Compound  Symmetry  System  Method  Remark  Result
BaCu3O4  Cmmm  +4.5% uniaxial strain along [001]  r2SCAN  -  net magnetic moment 0.12 μB per atom
CdP2O6  P-31m  -  LDA  doubtful: it includes the strain energy of another functional's geometry  formation energy -2.26 eV per atom